First-principles data

When the band of the Ge-B stretch of BH2 bonded to two Ge (mixed with the skeletal bend at GeH bonded to B, Ge and two Si; the higher in wavenumber of 2 such; one mode per cell) at the reacting site after the step BH3(g) + H* → BH2* + H2(g) (at a surface Ge atom next to Ge) on H:Si(001)-2×1 (2.4 nm² supercell) is calculated with r²SCAN+rVV10 (remark: the product may have lower forms), the mean bond length ⟨r⟩ of the stretching bonds is 1.987 Å, the axial component of the bond's Cartesian interatomic force constant is 11.6 eV/Å² and the fraction of the band's vibrational character from the assigned motion is 48 %.